First-principles data

Compound	System	Method	Remark	Result
hydroxylated α-cristobalite SiO2(101) (4.9 OH/nm², single silanols)	etch step (*O)3Si(SH) + H2O(g) → (*O)2Si(OH)(SH) + *OH (H2O breaking the Si-O back bond), 1.63 nm² cell	transition-state theory on HSE06-D3(BJ)//r2SCAN+rVV10 with a CCSD(T) cluster correction	r2SCAN+rVV10 missed its lab check on barriers	log10 of the rate constant of crossing the barrier in s⁻¹ (from the adsorbed state, 25 °C) -22.8; log10 of the rate constant of crossing the barrier in s⁻¹ (from the adsorbed state, 250 °C) -7.8; log10 of the rate constant of crossing the barrier in s⁻¹ (from the adsorbed state, 600 °C) 0.1
bare β-Si3N4(0001)	reaction SiH3* → SiH2* + H* (further dissociation; following SiH3(NiPr2) → SiH3* + NiPr2*; the grafted Si is bonded to one N of the surface), 1.50 nm² cell	transition-state theory on RPBE//r2SCAN+rVV10	not checked against measurements	log10 of the rate constant of crossing the barrier in s⁻¹ (100 °C) 5.9; log10 of the rate constant of crossing the barrier in s⁻¹ (200 °C) 7.2; log10 of the rate constant of crossing the barrier in s⁻¹ (300 °C) 8.1; log10 of the rate constant of crossing the barrier in s⁻¹ (400 °C) 8.6
chlorinated α-Al2O3(0001), 5.1 Cl (terminal) and 5.1 OH (bridging) per square nanometre	reaction O-H* + BCl3 → O-BCl2* + HCl (first ligand exchange), 1.37 nm² cell	transition-state theory on r2SCAN+rVV10	this method missed its lab check on barriers	log10 of the rate constant of crossing the barrier in s⁻¹ (from the adsorbed state, 300 °C) -2.2; log10 of the rate constant of crossing the barrier in s⁻¹ (from the adsorbed state, 400 °C) 0.1
bare Ge(100), with buckled dimers (p(2×2))	reaction WF5* → WF4* + F* (further dissociation; following WF6 → WF5* + F*; the grafted W is bonded to one Ge of the surface), 1.28 nm² cell	transition-state theory on RPBE//r2SCAN+rVV10	not checked against measurements	log10 of the rate constant of crossing the barrier in s⁻¹ (100 °C) 3.8; log10 of the rate constant of crossing the barrier in s⁻¹ (200 °C) 5.7; log10 of the rate constant of crossing the barrier in s⁻¹ (300 °C) 6.9; log10 of the rate constant of crossing the barrier in s⁻¹ (400 °C) 7.7
(001)-oriented Si with an otherwise H-saturated 2×1 surface reconstruction	reaction CH3* + H* → CH4(g) (recombinative desorption) at facing atoms of two dimer rows (Si-CH3 and Si-H), 2.36 nm² cell	transition-state theory on rev-vdW-DF2//r2SCAN+rVV10	r2SCAN+rVV10 missed its lab check on barriers	log10 of the rate constant of crossing the barrier in s⁻¹ (400 °C) -6.8; log10 of the rate constant of crossing the barrier in s⁻¹ (600 °C) -2.3; log10 of the rate constant of crossing the barrier in s⁻¹ (800 °C) 0.5; log10 of the rate constant of crossing the barrier in s⁻¹ (1000 °C) 2.4